With r²SCAN+rVV10, we obtain for Hf₆GaSb₂ in P6̄2m an average DOS within approximately ±0.4 eV of the Fermi level of 0.344 states/eV per atom.
With r2SCAN, we obtain for neutral antisite selenium on the tellurium sublattice in Zr₃SSe₄Te in P3m1 (supercell size: 36 atoms) (remark: doubtful: the average over energy may be far from the value at the Fermi level itself, and can even change the other way) an average DOS within approximately ±0.4 eV of the Fermi level of 0.123 states/eV per atom.
Calculations on a neutral manganese vacancy in Mg₂CrMn₃S₈ in R3̄m (supercell size: 28 atoms) with HSE06 yield an average DOS within approximately ±0.4 eV of the Fermi level of 0.170 states/eV per atom, a spin polarisation of the electronic states near the Fermi level of 92.78 %, a total spin magnetic moment of the cell of 23 Bohr magnetons and a largest atomic spin magnetic moment of 3.789 Bohr magnetons.
With PBEsol, we obtain for ordered MgIn₀.₅Ga₀.₅ in F222 (remark: doubtful) an average DOS within approximately ±0.4 eV of the Fermi level of 0.399 states/eV per atom.
With PBEsol, we obtain for Y₂NiPdAs₂ in Pmc2₁ an average DOS within approximately ±0.4 eV of the Fermi level of 0.395 states/eV per atom.
With r2SCAN, we obtain for a neutral scandium vacancy in La₂ScZrAs₄ in P2/m (supercell size: 32 atoms) an average DOS within approximately ±0.4 eV of the Fermi level of 0.209 states/eV per atom.
Calculations on Mg substituting for Ca in SrCaInN in Cmcm (1 in 8) with r2SCAN yield an average DOS within approximately ±0.4 eV of the Fermi level of 0.269 states/eV per atom.
Calculations on a neutral germanium vacancy (next to 1 Ge, 4 Si and 5 W) in ordered W₀.₇₅Mo₀.₂₅GeSi in P4mm (supercell size: 48 atoms) with PBEsol yield an average DOS within approximately ±0.4 eV of the Fermi level of 0.250 states/eV per atom.